Calculated properties

compound & system & method & remark & result \\
\hline
the aqueous equilibrium [Hf(HPO4)(H2O)6]²⁺ ⇌ [Hf(HPO4)(OH)(H2O)4]⁺ + H2O + H⁺ & ligand, in any protonation state: phosphate & r²SCAN-D4/SMD//B3LYP-D4 with no outer waters and a literature proton hydration energy & the same calculation in ωB97M-V/SMD missed its lab check; the method's mean absolute error on like measurements is 4.0 log units & pK_a at 25 °C -3.8 \\
[Cu(C3H4N2)2(H2O)3]2+ = [Cu(C3H4N2)2(OH)(H2O)2]+ + H+ (aqueous) & ligand, in any protonation state: imidazole & PBE0-D3(BJ)/SMD//B3LYP-D4 with 12 explicit outer waters & the same calculation in ωB97M-V/SMD missed its lab check; the method's mean absolute error on like measurements is 2.2 log units & pK_a at 25 °C 5.7 \\
H⁺ release from aqueous [Pd(C3H3O4)(H2O)3]⁺ with elimination of H2O to form dissolved [Pd(C3H2O4)(H2O)2] & ligand, in any protonation state: malonate & ωB97M-V/SMD//B3LYP-D4 with no outer waters and a literature proton hydration energy & this method missed its lab check; the method's mean absolute error on like measurements is 4.1 log units & pK_a at 25 °C -5.0; standard reaction free energy ΔG° at 25 °C -28.7 kJ mol⁻¹ \\
aqueous-phase reaction Zn(CH2N5)2(H2O)4 → Zn(CH2N5)2(OH)(H2O)⁻ + 2 H2O + H⁺ & ligand, in any protonation state: 5-aminotetrazolate & r²SCAN-D4/SMD//B3LYP-D4 with no outer waters and a literature proton hydration energy & the same calculation in ωB97M-V/SMD missed its lab check; the method's mean absolute error on like measurements is 4.0 log units & pK_a at 25 °C 6.8 \\
solution-phase equilibrium [Sn(C2H4NO2)(H2O)2]⁺ ⇄ [Sn(C2H4NO2)(OH)(H2O)] + H⁺ (solvent: water) & ligand, in any protonation state: glycinate & ωB97M-V/C-PCM//B3LYP-D4 with no outer waters and a literature proton hydration energy & the same calculation in ωB97M-V/SMD missed its lab check & pK_a at 25 °C -1.9 \\
proton dissociation step [La(NH2OH)(H2O)7]^3+ <=> [La(NH2OH)(OH)(H2O)6]^2+ + H^+ in water & ligand, in any protonation state: hydroxylamine & PBE0-D3(BJ)/SMD//B3LYP-D4 with 12 explicit outer waters & the same calculation in ωB97M-V/SMD missed its lab check; the method's mean absolute error on like measurements is 2.2 log units & pK_a at 25 °C 7.8 \\
solution-phase equilibrium [Cr(C3H2O4)(H2O)4]⁺ ⇄ [Cr(C3H2O4)(OH)(H2O)3] + H⁺ (solvent: water) & ligand, in any protonation state: malonate & PBE0-D3(BJ)/SMD//B3LYP-D4 with 12 explicit outer waters & the same calculation in ωB97M-V/SMD missed its lab check; the method's mean absolute error on like measurements is 2.2 log units & pK_a at 25 °C 6.6 \\
the aqueous equilibrium [Y(SO4)(H2O)7]⁺ ⇌ [Y(SO4)(OH)(H2O)6] + H⁺ & ligand, in any protonation state: sulfate & DLPNO-CCSD(T)/CBS//B3LYP-D4 plus ωB97M-V/SMD solvation with no outer waters and a literature proton hydration energy & the same calculation in ωB97M-V/SMD missed its lab check; the method's mean absolute error on like measurements is 4.4 log units & pK_a at 25 °C 10.0 \\
[Sn(C2H6O7P2)(OH)(H2O)]⁻ = [Sn(C2H4O7P2)(H2O)2]²⁻ + H⁺ (aqueous) & ligand, in any protonation state: 1-hydroxyethane-1,1-diphosphonate & r²SCAN-D4/SMD//B3LYP-D4 with 12 explicit outer waters & the same calculation in ωB97M-V/SMD missed its lab check; the method's mean absolute error on like measurements is 2.6 log units & pK_a at 25 °C -2.4 \\
acid ionization [Pt(SO4)(H2O)3](aq) ⇌ H⁺(aq) + [Pt(SO4)(OH)(H2O)2]⁻(aq) & ligand, in any protonation state: sulfate & PBE0-D3(BJ)/SMD//B3LYP-D4 with 12 explicit outer waters & the same calculation in ωB97M-V/SMD missed its lab check; the method's mean absolute error on like measurements is 2.2 log units & pK_a at 25 °C 4.4 \\
the aqueous equilibrium [Ti(C6H4O2)2(H2O)2] ⇌ [Ti(C6H4O2)2(OH)(H2O)]⁻ + H⁺ & ligand, in any protonation state: catecholate & r²SCAN-D4/SMD//B3LYP-D4 with no outer waters and a literature proton hydration energy & the same calculation in ωB97M-V/SMD missed its lab check; the method's mean absolute error on like measurements is 4.0 log units & pK_a at 25 °C 1.1 \\
[Te(C4H3O6)(OH)4]⁻ = [Te(C4H2O6)(OH)4]²⁻ + H⁺ (aqueous) & ligand, in any protonation state: L-tartrate & PBE0-D3(BJ)/SMD//B3LYP-D4 with no outer waters and a literature proton hydration energy & the same calculation in ωB97M-V/SMD missed its lab check; the method's mean absolute error on like measurements is 4.1 log units & pK_a at 25 °C 4.0 \\
loss of H⁺ and H2O from [Sn(NH3)(H2O)4]²⁺ to give [Sn(NH3)(OH)(H2O)2]⁺ in aqueous solution & - & ωB97M-V/SMD//B3LYP-D4 with 12 explicit outer waters & this method missed its lab check; the method's mean absolute error on like measurements is 1.6 log units & pK_a at 25 °C 1.8; standard reaction free energy ΔG° at 25 °C 10.1 kJ mol⁻¹ \\
the aqueous equilibrium [Sr(C6H4O2)(H2O)6] + H2O ⇌ [Sr(C6H4O2)(OH)(H2O)6]⁻ + H⁺ & ligand, in any protonation state: catecholate & LC-ωPBE-D3(BJ)/SMD//B3LYP-D4 with no outer waters and a literature proton hydration energy & the same calculation in ωB97M-V/SMD missed its lab check; the method's mean absolute error on like measurements is 4.1 log units & pK_a at 25 °C 19.5 \\
aqueous equilibrium [Ba(C2H5O7P2)(H2O)6]⁻ ⇌ [Ba(C2H4O7P2)(H2O)4]²⁻ + 2 H2O + H⁺ & ligand, in any protonation state: 1-hydroxyethane-1,1-diphosphonate & PBE0-D3(BJ)/SMD//B3LYP-D4 with no outer waters and a literature proton hydration energy & the same calculation in ωB97M-V/SMD missed its lab check; the method's mean absolute error on like measurements is 4.1 log units & pK_a at 25 °C 13.8 \\
[Sn(C6H5N3)(H2O)3]2+ = [Sn(C6H5N3)(OH)(H2O)2]+ + H+ (aqueous) & ligand, in any protonation state: benzotriazole & LC-ωPBE-D3(BJ)/SMD//B3LYP-D4 with no outer waters and a literature proton hydration energy & the same calculation in ωB97M-V/SMD missed its lab check; the method's mean absolute error on like measurements is 4.1 log units & pK_a at 25 °C 2.9 \\
H⁺ release from aqueous [Sn(H3SiO4)(H2O)4]⁺ with elimination of H2O to form dissolved [Sn(H3SiO4)(OH)(H2O)2] & ligand, in any protonation state: silicate & r²SCAN-D4/SMD//B3LYP-D4 with no outer waters and a literature proton hydration energy & the same calculation in ωB97M-V/SMD missed its lab check; the method's mean absolute error on like measurements is 4.0 log units & pK_a at 25 °C 0.5 \\
acid-base equilibrium La(C6H4O2)(H2O)7⁺ = La(C6H4O2)(OH)(H2O)4⁰ + 2 H2O + H⁺ in aqueous medium & ligand, in any protonation state: catecholate & LC-ωPBE-D3(BJ)/SMD//B3LYP-D4 with no outer waters and a literature proton hydration energy & the same calculation in ωB97M-V/SMD missed its lab check; the method's mean absolute error on like measurements is 4.1 log units & pK_a at 25 °C 13.4 \\
solution-phase equilibrium [Ca(HSO4)(H2O)7]⁺ ⇄ [Ca(SO4)(H2O)7] + H⁺ (solvent: water) & ligand, in any protonation state: sulfate & r²SCAN-D4/SMD//B3LYP-D4 with no outer waters and a literature proton hydration energy & the same calculation in ωB97M-V/SMD missed its lab check; the method's mean absolute error on like measurements is 4.0 log units & pK_a at 25 °C 1.9 \\
aqueous equilibrium [Ce(C4H4O6)(H2O)6]⁺ + H2O ⇌ [Ce(C4H4O6)(OH)(H2O)6] + H⁺ & ligand, in any protonation state: L-tartrate & r²SCAN-D4/SMD//B3LYP-D4 with 12 explicit outer waters & the same calculation in ωB97M-V/SMD missed its lab check; the method's mean absolute error on like measurements is 2.6 log units; Ce's f orbital was held fixed, which can move it by several kJ/mol & pK_a at 25 °C 4.1 \\
the aqueous equilibrium [Ge(C2H4NO2)2(OH)2] + H2O ⇌ [Ge(C2H4NO2)2(OH)3]⁻ + H⁺ & ligand, in any protonation state: glycinate & PBE0-D3(BJ)/SMD//B3LYP-D4 with no outer waters and a literature proton hydration energy & the same calculation in ωB97M-V/SMD missed its lab check; the method's mean absolute error on like measurements is 4.1 log units & pK_a at 25 °C 14.5 \\
[Au(CH3N5)(OH)(H2O)2]2+ = [Au(CH3N5)(OH)2(H2O)]+ + H+ (aqueous) & ligand, in any protonation state: 5-aminotetrazolate & r²SCAN-D4/SMD//B3LYP-D4 with 12 explicit outer waters & the same calculation in ωB97M-V/SMD missed its lab check; the method's mean absolute error on like measurements is 2.6 log units & pK_a at 25 °C -1.9 \\
loss of H⁺ and H2O from [Ce(C4H4O6)(H2O)6]²⁺ to give [Ce(C4H4O6)(OH)(H2O)4]⁺ in aqueous solution & ligand, in any protonation state: L-tartrate & ωB97M-V/C-PCM//B3LYP-D4 with no outer waters and a literature proton hydration energy & the same calculation in ωB97M-V/SMD missed its lab check & pK_a at 25 °C -8.3 \\
[Te(HPO4)(OH)5]⁻ = [Te(PO4)(OH)5]²⁻ + H⁺ (aqueous) & ligand, in any protonation state: phosphate & PBE0-D3(BJ)/SMD//B3LYP-D4 with no outer waters and a literature proton hydration energy & the same calculation in ωB97M-V/SMD missed its lab check; the method's mean absolute error on like measurements is 4.1 log units & pK_a at 25 °C 8.9 \\